Computed values

crystal, functional, remark, result
Ho on ZnTe(110), r²SCAN, -, interfacial energy per unit area (γ_int) -2.28 J/m²
Nb2AlC/SiGe(100) interface, r2SCAN with HSE06 band edges, this method failed its lab check, Φ_Bn 0.50 eV; Φ_Bp 0.53 eV
1L-WSi2N4 on a ZrTe2 electrode, r2SCAN+rVV10, -, energy per unit area to separate the interface into unrelaxed slabs 0.273 J/m²; interface distance d 3.524 Å; WF of the contact 5.003 eV; shift of the vacuum level caused by the 2D overlayer -0.158 eV
GaP(110)/Ga2AsP(100) [zincblende (110)] heterojunction, HSE06, not checked against measurements, valence band offset E_v(GaP) − E_v(Ga2AsP) -0.37 eV; conduction band offset E_c(GaP) − E_c(Ga2AsP) 0.09 eV
TiSi/4H-SiC(000-1) interface, r2SCAN with HSE06 band edges, this method failed its lab check, Φ_Bn 1.24 eV; Φ_Bp 1.89 eV
AuGa2/AlGaN2(000-1) interface, r²SCAN, -, interfacial energy per unit area (γ_int) 1.65 J/m²
TiSi2 on In2AsP(001), r2SCAN with HSE06 band edges, this method failed a lab check: a barrier's change between two contacts on one III–V crystal; this method failed a lab check: a barrier's change between two nitrides or other such compounds on Si or Ge, Φ_Bn -0.28 eV; Φ_Bp 1.03 eV
Bi3Mn on amorphous Al2O3, r2SCAN with HSE06 band edges, a learned potential made the glass; doubtful, Φ_Bp 4.008 eV
Zr5Ge3/InP(110) interface, r2SCAN with HSE06 band edges, this method failed its lab check, Φ_Bn 0.17 eV; Φ_Bp 1.17 eV
YIr2/α-Ga2O3(0001) interface, r2SCAN with HSE06 band edges, this method failed its lab check, Φ_Bn 0.59 eV; Φ_Bp 4.04 eV
BaSnF6(01-12) covered by cubic CdSe(110), r2SCAN+rVV10, -, ideal work of separation 0.33 J/m²; minimum distance across the interface d_min 2.37 Å; potential step due to the interface dipole 0.12 eV
TiO2(101) (I41/amd) covered by Te2O5(001), r2SCAN+rVV10, -, ideal work of separation 0.72 J/m²; minimum distance across the interface d_min 2.03 Å
Au(111) covered by La2Hf2O7(110), r2SCAN+rVV10, this method missed its lab check, out-of-plane static dielectric constant of the film 25.1
"Ta5Si3/Si(111) interface, with interfacial C", r²SCAN, -, interfacial energy per unit area (γ_int) 1.45 J/m²
MgSiAs2(110)/AgAlSe2(110) heterojunction, r2SCAN+rVV10 with HSE06 band edges, not checked against measurements, valence band offset E_v(MgSiAs2) − E_v(AgAlSe2) 0.63 eV; conduction band offset E_c(MgSiAs2) − E_c(AgAlSe2) 0.07 eV
Ti3SiC2(0001) covered by Nb2B3(010), r2SCAN+rVV10, -, ideal work of separation 4.64 J/m²; minimum distance across the interface d_min 2.55 Å; contact potential difference Φ(Nb2B3) − Φ(Ti3SiC2) -0.89 eV
CuGaS2(103)/CuBSe2(103) heterojunction, r2SCAN+rVV10, not checked against measurements, valence band offset E_v(CuGaS2) − E_v(CuBSe2) -0.36 eV; conduction band offset E_c(CuGaS2) − E_c(CuBSe2) -0.73 eV
HoTl(111) covered by MoSi2(110), r2SCAN+rVV10, -, ideal work of separation 2.36 J/m²; minimum distance across the interface d_min 2.54 Å; contact potential difference Φ(MoSi2) − Φ(HoTl) 1.26 eV
Fm-3m Fe3Al(110) on P-4m2 Si3Ge(112) [diamond structure (110)], r2SCAN+rVV10, -, minimum distance across the interface d_min 2.27 Å; potential step due to the interface dipole 0.17 eV
I-42d CdGeAs2(100) on Pnnm FeSe2(101), r2SCAN+rVV10, -, ideal work of separation 0.85 J/m²; minimum distance across the interface d_min 2.34 Å; potential step due to the interface dipole -0.09 eV
Cu2CdGeTe4(001) covered by ScPd3(100), r2SCAN+rVV10, -, minimum distance across the interface d_min 2.59 Å; potential step due to the interface dipole -0.53 eV
P212121 BaGeO3(001) on R-3c IrF3(11-20), r2SCAN+rVV10 with HSE06 band edges, -, valence band offset E_v(BaGeO3) − E_v(IrF3) -2.83 eV; conduction band offset E_c(BaGeO3) − E_c(IrF3) -0.55 eV
ZrC(100) covered by ErMg(100), r2SCAN+rVV10, -, ideal work of separation 2.32 J/m²; minimum distance across the interface d_min 2.39 Å; contact potential difference Φ(ErMg) − Φ(ZrC) -0.85 eV
Zr3GeO8(001) covered by TaC(100), r2SCAN+rVV10, this method failed a lab check: work of separation, ideal work of separation 1.57 J/m²